DFT results

| compound | symmetry | system | theory | remark | result |
|---|---|---|---|---|---|
| Me3Ga adsorbed on adsorbate-free Ru(10-10) | - | coverage 1.09 per nm², reacted: split into GaCH3 (on Ru) and 2 × CH3 (on Ru), 2 Ga-C bonds opened | r2SCAN+rVV10 | this method missed its lab check; other products may be lower | reactive adsorption energy E_ads vs. gas-phase adsorbate (more negative = stronger binding) -4.18 eV |
| the reaction SiH2I2* → SiHI2* + H* on Si-terminated CoSi2(111) precovered with 3.4 acac per nm² | - | 1.49 nm² cell, acac: acetylacetonate | r2SCAN+rVV10//rev-vdW-DF2 | the same calculation in rev-vdW-DF2 missed its lab check on clean surfaces' barriers; the surface itself rearranges; the layer rearranges into a lower form than its reference; the layer has a lower arrangement that the search missed; counts from the reactant's rearranged layer; the top may be too high, as its layer is in a higher form than the reactant's | forward barrier Ea,fwd, referenced to the adsorbed reactant 2.23 eV |
| WSi2 | I4/mmm | Fe migration by the vacancy mechanism, on W's site, paired with a vacancy of W | r2SCAN | this method missed its lab check; may not be converged with the cell's size; an upper bound | Ea for diffusion at constant cv 6.99 eV |
| alpha-quartz germanium oxide | - | substitutional F on the O site adjacent to substitutional F on the O site, charge -1, spin 1/2, about C1 symmetry, nucleus: O with 2 Ge at 1.72 to 1.81 Å, 3.96 Å from the atom with the most spin | PBEsol on HSE06 geometries | this charge is never the stable one | a_iso(¹⁷O) -85.8 MHz; ¹⁷O anisotropic HFCC A_aniso (A∥ = A_iso + 2A_aniso) -8.31 MHz; ¹⁷O quadrupole coupling constant -7.38 MHz; integrated spin magnetization in the atom's Voronoi volume 0.061 electrons |
| beta-trisilicon tetranitride | - | substitutional Mg on the Si site adjacent to substitutional Mg on the Si site, defect charge of -2 | r2SCAN | - | net atomic charge from Bader analysis for one Si atom 3.2 Å from the center of the defect 3.04 e; q_Bader(Si) averaged over 3 atoms 3.3 Å from the defect center 3.07 e; net atomic charge from Bader analysis for one Si atom 3.7 Å from the center of the defect 3.09 e; net atomic charge from Bader analysis for one Si atom 4.4 Å from the center of the defect 3.08 e |
| zinc-blende InP | F-43m | Cr on In's site, neutral, 3 unpaired electrons, 1e20 defects/cm³ | HSE06 (partly with r2SCAN force constants) + T-matrix and Boltzmann transport | the same calculation in r2SCAN missed its lab check; leaves out scattering by the defect's spin or reorientation; rough, as its electronic state depends on the k-points; rough, as an atom is too loosely held to be harmonic | reduction in lattice thermal conductivity at 300 K 86 %; Δ(1/κ) at 300 K 83 m K/kW |
| gas-phase dissociative electron attachment e⁻ + LaH(tBu)2 → La(tBu)2 + H⁻ | - | - | PBE0-D3(BJ)//ωB97X-D3(BJ) | not checked against measurements | Eth (thermochemical, 0 K) 2.20 eV |
| gas-phase dissociative electron attachment e⁻ + CoCp(CO)(OH2) → CoCp(CO)⁻ + H2O | - | - | r2SCAN-D4//ωB97X-D3(BJ) | not checked against measurements; a ground state's spin is unsure | Eth (thermochemical, 0 K) -0.76 eV |
| InAlP2 (P-4m2) with Mg on 12.5% of the Al sites (1.4×10²¹ cm⁻³) | - | ordered alloy, periodic array of neutral dopants, at the undoped r2SCAN lattice, no spin-orbit coupling | HSE06 on r2SCAN geometries | not checked against measurements | height of the conduction valley at 0.21 of the Γ-to-Z distance above the conduction band minimum in the pristine host 0.135 eV; change on doping in the energy of the conduction valley at 0.21 of the way from Γ to Z relative to the band edge 0.014 eV; height of the R conduction valley above the conduction band minimum, undoped host 0.323 eV; doping-induced change in the R conduction-valley energy relative to the CBM -0.027 eV |
| alpha-aluminium oxide | R-3c | O self-interstitial adjacent to substitutional Hf on the Al site, charge 0, spin 1/2, about C1 symmetry, nucleus: Hf with 7 O at 2.00 to 2.21 Å, part of the defect, 3.8 Å from the atom with the most spin | DD-PBE0 on HSE06 geometries | this charge is never the stable one; the isotropic part lacks core polarization | A_iso(¹⁷⁷Hf) 23.3 MHz; ¹⁷⁷Hf dipolar HFC A_dip (A∥ = A_iso + 2A_dip) 3.98 MHz |
| CaO in the rock-salt structure with Sr occupying 8 of the 16 Ca sites in the cell | - | single SQS, zero stress, space group P1, pseudocubic axes with a ≤ b ≤ c | LDA | not checked against measurements; includes local shifts around the defects | average polar shift of Ca in the a direction 0.001 angstrom; average Ca polar off-centering along b 0.000 angstrom; mean polar displacement Δ_Ca along c 0.000 angstrom; P_ionic from formal oxidation states 0.1 μC cm⁻² |
| antipolar orthorhombic (Pbca) ZrO2 with Sr on 3.12% of the cation sites and W on 3.12% of the cation sites | - | stress-free, one quasi-random Zr30SrWO64 cell | HSE06 on r2SCAN+rVV10 geometries | not checked against measurements | calculated bandgap energy (counting any defect levels) 3.9 eV |
| α-cristobalite SiO2(101) with a single-silanol density of 4.9 nm⁻² | - | band of the skeletal bend at CH bonded to two C and Ir (mixed with the rock of CH2 bonded to two C; the highest in wavenumber of 4 such; one mode per cell) at the reacting site after the step O-H* + Ir(MeCp)(chd) → O-Ir(chd)* + MeCpH (chd = 1,3-cyclohexadiene), A_cell = 1.6 nm² | r2SCAN+rVV10 | not checked against measurements; the product may have lower forms | IR intensity per cell from the dynamic dipole normal to the surface 0.4 km/mol |
| otherwise H-saturated Ge(110) | - | reaction B(CH3)3(g) → B(CH3)2* + CH3* (dissociative adsorption) at two bonded surface atoms (bare Ge and bare Ge), lateral cell area of 1.36 nm² | RPBE//r2SCAN+rVV10 | not checked against measurements | adsorption energy prior to reaction, negative for binding 0.25 eV; ΔE_rxn from the separated reactants to the product 0.01 eV |
| clean NiO(100) surface | - | etch step CCl4(g) → CCl3 (on 2 Ni) + Cl (on 1 Ni), where the CCl3 is held only through its Cl, with no bond from its C to the surface (CCl4 breaking its C-Cl bond), A = 1.38 nm² per surface cell | r2SCAN+rVV10 | not checked against measurements; a spin crossing wasn't calculated; no Hubbard U | activation barrier relative to the adsorbed state 0.61 eV; transition-state energy vs. reactants at infinite separation -0.24 eV; Eb,rev 0.12 eV; effective activation energy Ea,eff (largest uphill climb from any state to a later one) 0.61 eV |
| amorphous GaZnO_x (Ga/Zn = 1/5) | - | Ga atom (bonded to 4 O; 2.37 Å from the defect) at interstitial H (charge -1; as a hydroxyl; nearest metals Ga at 2.4 Å, Zn at 2.4 Å, Zn at 2.8 Å, Zn at 3.0 Å and Zn at 3.1 Å) | HSE06 on r2SCAN geometries | such values missed their lab check; a learned potential made the glass; metals trap two of the electrons, and in HSE06 such forms are almost never as stable as charge +1; includes a lasting rearrangement of the glass | C_Q(⁷¹Ga) -6.1 MHz |